Calculated properties

compound; system; functional; remark; result
transition state for O penetration into the Pd(111) surface; O coverage 1.7 atoms/nm², between the most stable surface site and the most stable subsurface site up to 2.15 Å deep; rev-vdW-DF2; -; "maximum displacement of the host atoms 0.94 Å; strain energy in the host matrix 1.14 eV"
the transition state for diffusion of F into the Si-terminated tetragonal MoSi2(112) surface; 1.2 F atoms/nm², between its most stable site on the surface and that up to 2.15 Å deep; rev-vdW-DF2; the saddle leads to a state with a displaced host atom; "maximum displacement of the host atoms 2.86 Å; strain energy in the host matrix 3.00 eV"
interstitial oxygen just below the Al/Sc-terminated (111) surface of Al3Sc; oxygen overlayer of 4.6 atoms/nm² (4 per cell), most loosely bound atom at its most stable interstitial site within a depth of 2.15 Å, others left adsorbed; rev-vdW-DF2; -; "maximum displacement of a substrate atom due to all O atoms in the supercell 0.32 Å; host deformation energy E_def (per cell, all O atoms combined) 0.70 eV"
transition state for H penetration into the Cu(111) surface; θ_H = 2.0 atoms/nm², between the lowest energy minima in the depth ranges 0–2.15 Å and 2.15–4.3 Å; rev-vdW-DF2; -; "maximum displacement of the host atoms 0.17 Å; strain energy in the host matrix 0.22 eV"
the transition state for diffusion of Cl into the Al-terminated θ-CuAl2(001) surface; 1.4 Cl atoms/nm², between its most stable site up to 2.15 Å deep and that 2.15 to 4.3 Å deep; rev-vdW-DF2; -; "maximum displacement of the host atoms 1.03 Å; strain energy in the host matrix 1.97 eV"
atomic F on the Mo(110) surface; 1.8 F atoms/nm², most stable site; rev-vdW-DF2; -; "maximum displacement of the host atoms 0.09 Å; strain energy in the host matrix 0.11 eV"
transition state for H penetration into the Ru(10-10) surface; H coverage 1.4 atoms/nm², between the most stable surface site and the most stable subsurface site up to 2.15 Å deep; rev-vdW-DF2; -; "maximum displacement of the host atoms 0.22 Å; strain energy in the host matrix 0.39 eV"
transition state for Cl diffusion into Si-terminated NiSi2(111); Cl coverage 2.0 atoms/nm², between the most stable surface site and the most stable subsurface site up to 2.58 Å deep; rev-vdW-DF2; the saddle leads to a state with a displaced host atom; "maximum displacement of the host atoms 1.38 Å; strain energy in the host matrix 3.69 eV"
transition-state structure for S diffusing into NiSi(111) (Ni/Si termination); axes b < a < c, 1.3 S atoms/nm², between its most stable site on the surface and that up to 2.15 Å deep; rev-vdW-DF2; the saddle leads to a state with a displaced host atom; "maximum displacement of the host atoms 1.12 Å; strain energy in the host matrix 3.28 eV"
H* on Al/Ni-terminated NiAl(110); 1.4 hydrogen atoms per square nanometre, energetically most favourable site; rev-vdW-DF2; -; "maximum displacement of the host atoms 0.08 Å; strain energy in the host matrix 0.06 eV"
N* on Rh(100); 1.7 nitrogen atoms per square nanometre, energetically most favourable site; rev-vdW-DF2; -; "maximum displacement of the host atoms 0.07 Å; strain energy in the host matrix 0.17 eV"
transition state for N penetration into the Ir(111) surface; 10.3 at./nm² of adsorbed N (6 per simulation cell), path linking the weakest-bound atom's most stable surface and subsurface (to 2.15 Å depth) sites, others as surface spectators; rev-vdW-DF2; -; "maximum displacement of a substrate atom due to all N atoms in the supercell 0.96 Å; host deformation energy E_def (per cell, all N atoms combined) 2.94 eV"
O absorbed interstitially just under the Si-terminated TaSi2(10-12) surface; oxygen overlayer of 4.9 atoms/nm² (5 per cell), most loosely bound atom at its most stable interstitial site within a depth of 2.15 Å, others left adsorbed; rev-vdW-DF2; -; "maximum displacement of a substrate atom due to all O atoms in the supercell 1.27 Å; host deformation energy E_def (per cell, all O atoms combined) 3.69 eV"
the transition state for diffusion of N into the Si-terminated IrSi(011) surface; axes b < a < c, 1.3 N atoms/nm², between its most stable site on the surface and that up to 2.15 Å deep; rev-vdW-DF2; a whole plane shifted sideways, so it may depend on the slab's size; "maximum displacement of the host atoms 0.69 Å; strain energy in the host matrix 1.27 eV"
S absorbed interstitially just under the Si-terminated CoSi2(111) surface; 2.0 S atoms/nm², lowest-energy site 2.58–5.16 Å below the surface; rev-vdW-DF2; metastable, as a structure with a displaced host atom lies over 1 eV lower; "maximum displacement of the host atoms 0.78 Å; strain energy in the host matrix 3.06 eV"